RbMgCuTe2 [I-4m2, tetragonal], +3% uniaxial strain along [110], other dimensions held by DFT-HSE06 -> average nearest-neighbor distance 2.992 Å, minimum first-shell distance around Mg 2.775 Å, maximum distance from Mg to its first-shell neighbors 3.230 Å
stannite-type Cu2HgSiTe4, at 4 GPa by r2SCAN0 -> theoretical smallest valence-to-conduction band gap at the same k-point 1.797 eV
Mg3Hg3Se4Te2 [P3m1, trigonal] by DFT-HSE06 -> mean atomic volume 30.0 Å³ per atom
Pt7Ag [Fm-3m] by DFT-r2SCAN -> mean atomic volume 15.4 Å³ per atom
Co3Ni [P-6m2, hexagonal], at 4 GPa by WC -> theoretical electronic band gap 0.00 eV
Ag2InAsS4 [Aem2, orthorhombic] by DFT-PBEsol (remark: doubtful: the cells may differ in a second way, such as a distortion that only some of them made, so their differences needn't come from the stated change) -> total-energy difference E − E(ordered I-4) -29.30 meV per atom
Ba2MgS2Br2 [I4/mmm, tetragonal], +3.6% biaxial strain in the (001) plane, other dimensions held by DFT-r2SCAN -> E_strained − E_unstrained 21.32 meV per atom, mean in-plane stress (negative in compression) 3.050 GPa
MnPt7 [I4/mmm, tetragonal], +0.75% uniaxial strain along [001] by DFT-PBEsol (remark: doubtful: the k-mesh, or the interpolation on it, may be too coarse) -> lattice parameter along the a axis 5.517 Å, c 7.802 Å, average nearest-neighbor distance 2.758 Å, minimum first-shell distance around Mn 2.758 Å, maximum distance from Mn to its first-shell neighbors 2.758 Å